DFT results

At the rev-vdW-DF2 level, Al(CH3)2Cl adsorbed on Al-terminated RuAl(100) precovered with 2.5 Me-amd per nm² (1.61 nm² cell, Me-amd: N,N'-dimethylacetamidinate) shows a shortest bond from adsorbate Al to surface Ru of 2.57 Å, a shortest bond from adsorbate Al to surface Al of 2.60 Å, a shortest bond from adsorbate C to surface Al of 2.28 Å, a shortest bond from adsorbate Cl to surface Al of 2.42 Å, a longest Al-C bond length within the adsorbate of 2.12 Å and a Al-Cl bond length within the adsorbate of 2.38 Å.